{"formula": "beta-PbO", "sg": "Pbcm, no. 57", "xc": "DFT-HSE06", "isolated monolayer bandgap (HSE06) [eV]": 3.69}